non-crystalline SiO₂ with 4.1 surface OH groups per square nanometer, full inhibitor layer of butyltrihydroxysilane (bound by Si(nBu)(OH)3 + H* → SiC4H11O2* + H2O), 1.45 nm² cell, 2.8 molecules per nm²
functional: r²SCAN+rVV10
remark: one patch of a glass that a learned potential made; the slab has a lower form
mean silicon-oxygen bond length to the surface: 1.65 angstrom
mean net Bader charge of the largest adsorbed fragment per molecule: 0.86 e
inhibitor-induced change in the dipole moment of the cell, relative to the uninhibited surface, positive if its positive end points away from the surface: -0.06 e Å